Calculated properties

compound; space group; case; functional; remark; result; experimental value
SmInTe2; R-3m; -; r2SCAN; -; "D(E) averaged from about 0.4 eV below to about 0.4 eV above E_F 0.889 states/eV per atom; spin polarisation of the electronic states near the Fermi level 52.34 %; maximum site-projected spin moment 5.264 μB"; -
Hf2IrPdSi2; Pmc21; 1 + 1 superlattice; optB86b-vdW; doubtful: it includes the strain energy of another functional's geometry; enthalpy of formation -1.0 eV atom⁻¹; -
LaCN2Cl; P21/m; -; r2SCAN; doubtful; directional harmonic mean hole mass ⟨1/m_h*⟩⁻¹ 3.681 m_0; -
Sr2MnZnO2SeS; P3m1; 1 + 1 superlattice; PBEsol; doubtful: the result may have an error that comes from the set-up or the analysis; energy at which optical absorption first reaches 10 per micrometre 3.209 eV; -
SrPtSnSiGe; P4mm; 2 + 2 superlattice; PET-OMAD-S (machine-learned potential); -; average volume per atom 21 Å^3/atom; -
VRuNiPt; Pmmm; -; MACE-MPA-0 (machine-learned potential); -; average volume per atom 13 Å^3/atom; -
HfPtNi4; F-43m; -; PBEsol; -; average volume per atom 12 Å^3/atom; -
CaCu2O3; Pmmn; -; PBEsol; -; D(E) averaged from about 0.4 eV below to about 0.4 eV above E_F 0.281 states/eV per atom; -
Pt2Pd2Ni2AlGa; Pmmm; 1 + 1 superlattice; LDA; -; total magnetic moment per atom 0.1 Bohr magnetons per atom; -
WRh2Cu; I4/mmm; -; PBEsol; -; D(E) averaged from about 0.4 eV below to about 0.4 eV above E_F 0.495 states/eV per atom; -
Cs2SnGeCl2Br4; Cm; 2 + 2 superlattice; PBEsol+D3(BJ); doubtful: it includes the strain energy of another functional's geometry; enthalpy of formation -1.5 eV atom⁻¹; -
CrRu5; P4/mmm; -; PBEsol; -; average volume per atom 13 Å^3/atom; -
BaFeCoP2; I-4m2; -; PBEsol; -; "single-crystal elastic constant C33 137.8 GPa; single-crystal elastic constant C44 60.24 GPa; Poisson's ratio ν_H in the Hill approximation 0.228; v_L (polycrystal) 5.620 km/s; polycrystalline transverse sound velocity 3.337 km/s; Debye temperature from elastic constants 427.3 K"; -
chalcopyrite magnesium silicon arsenide; -; -; rev-vdW-DF2; doubtful: it includes the strain energy of another functional's geometry; enthalpy of formation -0.3 eV atom⁻¹; -
Ag2PbS3; Cmc21; -; MACE-MPA-0 (machine-learned potential); -; average volume per atom 26 Å^3/atom; -
MoPdCo2Ge2; P4mm; -; PET-OMat-S (machine-learned potential); -; bulk elastic modulus 173 GPa; -
BaSr3In4P4; I4mm; -; LAK; -; calculated energy gap 0.0 eV; -
CsAuHgSe2; Cmme; -; r2SCAN; -; calculated energy gap 1.6 eV; -
V4C2SnGe; P-6m2; 1 + 1 superlattice; r2SCAN; -; enthalpy of formation -0.5 eV atom⁻¹; -
Fe4Pt6CoNi; P4/mmm; 1 + 1 superlattice; HSE06; -; "D(E) averaged from about 0.4 eV below to about 0.4 eV above E_F 0.423 states/eV per atom; spin polarisation of the electronic states near the Fermi level -48.84 %; maximum site-projected spin moment 3.496 μB"; -
Mn5Fe; Cmmm; -; r2SCAN; doubtful; enthalpy of formation 0.1 eV atom⁻¹; -
Ti4ZnRh; P4/mmm; 1 + 1 superlattice; LDA; doubtful: it includes the strain energy of another functional's geometry; enthalpy of formation -0.4 eV atom⁻¹; -
CdSiAsP; I212121; 1 + 1 superlattice; HSE06; -; enthalpy of formation -0.2 eV atom⁻¹; -
TiCo3; I4/mmm; -; r2SCAN; doubtful; "D(E) averaged from about 0.4 eV below to about 0.4 eV above E_F 0.765 states/eV per atom; spin polarisation of the electronic states near the Fermi level -68.01 %; maximum site-projected spin moment 1.522 μB"; -
NiPtAu2Ag4; Pm; 1 + 1 superlattice; PBEsol; -; D(E) averaged from about 0.4 eV below to about 0.4 eV above E_F 0.556 states/eV per atom; -
YPt2Ga2; P4/nmm; -; SevenNet-0 (machine-learned potential); -; average volume per atom 19 Å^3/atom; -
α2-trititanium aluminide; -; -; HSE12; -; calculated energy gap 0.0 eV; band gap = 0 eV (metallic, no gap)
ordered Ta0.5Nb0.5; R-3m; -; PBEsol; -; enthalpy of formation 0.1 eV atom⁻¹; -
CrRh5; P4/mmm; -; LAK; doubtful: it includes the strain energy of another functional's geometry; enthalpy of formation 0.1 eV atom⁻¹; -
CaCoAuSiGe; P-4m2; 2 + 2 superlattice; PBEsol; -; bulk elastic modulus 103 GPa; -
CoSiGe; P4/nbm; 2 + 2 superlattice; PBEsol; -; enthalpy of formation -0.3 eV atom⁻¹; -
Cs2BiSbS4; R3m; 2 + 2 superlattice; PBEsol; -; directional harmonic mean hole mass ⟨1/m_h*⟩⁻¹ 2.094 m_0; -